{"formula": "CsPb2F5", "sg": "P-3m1", "xc": "DFT-HSE06", "cell volume per atom [Å³/atom]": 21}
{"formula": "ScTh2PS4", "sg": "Pbam", "xc": "DFT-r2SCAN", "calculated bandgap energy [eV]": 0.0}
{"formula": "EuMn4Al8", "sg": "I4/mmm", "xc": "DFT-r2SCAN", "E_f [eV atom⁻¹]": -0.3}
{"formula": "BeB11C3", "sg": "Cm", "xc": "DFT-r2SCAN", "cell volume per atom [Å³/atom]": 8}
{"formula": "CrAsO3", "sg": "R-3", "xc": "r2SCAN+rVV10", "D_calc [g/cm^3]": 4.52, "E_compound − E_competing phases [meV/atom]": -4, "crystal binding energy relative to isolated atoms [eV atom⁻¹]": 4.97}
{"formula": "Ba5Ti3O11", "sg": "Imm2", "xc": "DFT-r2SCAN", "E_f [eV atom⁻¹]": -3.3}
{"formula": "Sc2CuHg", "sg": "Fm-3m", "xc": "DFT-r2SCAN", "net spin moment [μ_B/atom]": 0.0}
{"formula": "Ru2Al3", "sg": "P-3m1", "xc": "DFT-r2SCAN", "cell volume per atom [Å³/atom]": 15}
{"formula": "LiWO2", "sg": "P-1", "xc": "DFT-r2SCAN", "D_calc [g/cm^3]": 9.96, "E_compound − E_competing phases [meV/atom]": 164, "crystal binding energy relative to isolated atoms [eV atom⁻¹]": 5.76}
{"formula": "TiVF6", "sg": "R-3", "xc": "DFT-HSE06", "electronic band gap at the HSE06 level [eV]": 1.37}
{"formula": "Sr4Ni2V2O11", "sg": "R32", "xc": "DFT-r2SCAN", "E_f [eV atom⁻¹]": -2.7}
{"formula": "ZnMoTeO6", "sg": "P2_12_12", "xc": "r2SCAN+rVV10", "bulk modulus K [GPa]": 71}